Within HSE, In on Cd's site in MgCd7Te8 (F-43m) (site 4b at 0.5 0.5 0.5) is found to have a transition level above valence band (+1/0) of 1.74 eV and a transition level below conduction band (+1/0) of 0.02 eV.
Within r2SCAN with HSE06 band edges, Ca-site Ce in Al1 B1 Ca1 O4 (Ccc2) (growth conditions most conducive to defect formation) (remark: further charges may be stable) is found to have a formation energy with Fermi level at valence band top (charge +2) of -5.98 eV, a formation energy with Fermi level at valence band top (charge +1) of -3.94 eV and a formation energy with Fermi level at valence band top (charge 0) of 1.97 eV.
Interstitial In in In2S3 (R-3c) (in the growth that favours it most) was studied in r2SCAN with HSE06 band edges (remark: further charges may be stable), where its formation energy with Fermi level at valence band top (charge +3) equals -3.52 eV, its formation energy with Fermi level at valence band top (charge +2) equals -2.17 eV, its formation energy with Fermi level at valence band top (charge +1) equals -0.80 eV and its formation energy with Fermi level at valence band top (charge 0) equals 0.59 eV.
Sr-site Fe in rock-salt strontium telluride (Fm3̄m) was studied in HSE, where its transition level above valence band (+1/0) equals 0.08 eV, its transition level below conduction band (+1/0) equals 2.36 eV, its transition level above valence band (0/-1) equals 1.93 eV and its transition level below conduction band (0/-1) equals 0.52 eV.
Within r2SCAN+rVV10, an electron trapped by its own lattice distortion in Ag1 Al2 Cu1 Te4 (I4̄) (remark: no self-trapped carrier was found) is found to have a trapping energy of 0.00 eV.
Mo on La's site in La6MoO12 (R-3) was studied in r2SCAN with HSE06 band edges (remark: further charges may be stable), where its zero phonon line (hole capture at charge +2) equals 2.84 eV, its relaxation energy (hole capture at charge +2) equals 0.87 eV, its mean phonon energy (hole capture at charge +2) equals 72 meV, its lower bound on the Huang Rhys factor (hole capture at charge +2) equals 12.1, its classical barrier to nonradiative capture (hole capture at charge +2) equals 1.12 eV and its emission peak if radiative (hole capture at charge +2) equals 1.98 eV.
A vacancy of O next to a vacancy of O in HfZrO4 (Pc) (an ordered alloy) was studied in r²SCAN, where its binding energy (positive if they attract) (v_O(+2) + v_O(+2) → v_O–v_O(+4)) equals -0.11 eV, its binding energy (positive if they attract) (v_O(+1) + v_O(+1) → v_O–v_O(+2)) equals -0.02 eV, its binding energy (positive if they attract) (v_O(0) + v_O(+1) → v_O–v_O(+1)) equals 0.07 eV, its binding energy (positive if they attract) (v_O(0) + v_O(0) → v_O–v_O(0)) equals 0.01 eV, its binding energy (positive if they attract) (v_O(-1) + v_O(-1) → v_O–v_O(-2)) equals 0.26 eV and its binding energy (positive if they attract) (v_O(-2) + v_O(-2) → v_O–v_O(-4)) equals 0.31 eV.
Within r2SCAN with HSE06 band edges, S-site F in CBTS (P3₁21) (6c (0.06, 0.56, 0.05)) is found to have a transition level above valence band (+1/-1) of 0.88 eV and a transition level below conduction band (+1/-1) of 0.72 eV.
Within HSE, the B2 Cu2 S3 Se1(201̄) surface (C2) (Cu-terminated, with S beneath, from the bulk band edges) is found to have an electron affinity of 2.72 eV.
Ni migration by the interstitial mechanism in ZrSiO4 (I41/amd) (zircon-type, charge 0) was studied in HSE, where its migration barrier (along [0 0 1]) equals 0.04 eV.
Within r2SCAN+rVV10 with HSE06 band edges, a H interstitial defect in zinc telluride is found to have a transition level above valence band (+1/-1) of 1.02 eV and a transition level below conduction band (+1/-1) of 1.30 eV.
Within r²SCAN, the Al2 Ga2 La1(001) surface (I4/mmm) (terminated by a half-occupied layer of La, with Ga beneath) is found to have a tensile surface stress averaged over directions of 0.5 N/m.